With transition-state theory on r²SCAN+rVV10, we obtain for the reaction O-H* + WF6 → O-WF5* + HF on methyl-terminated amorphous SiO2 with residual OH (2.8 Si-CH3 and 1.4 OH per nm²), a model of SiOCH (1.45 nm² cell, gas at 10 Pa) (remark: this method missed its lab check on sticking probabilities; one patch of a glass that a learned potential made; the slab may have a lower form) an Arrhenius activation energy for reaction from the adsorbed state (250 °C) of 0.75 eV, a log₁₀ of the Arrhenius prefactor for the surface reaction starting from the adsorbed state, in s⁻¹, at 250 °C of 11.2, a log10 of the rate constant from the adsorbed state in s⁻¹ at 250 °C of 4.0, a base-10 logarithm of the reverse rate coefficient in s⁻¹ at 250 °C of 4.7 and a log10 of the reaction probability per surface collision at 250 °C of -7.7.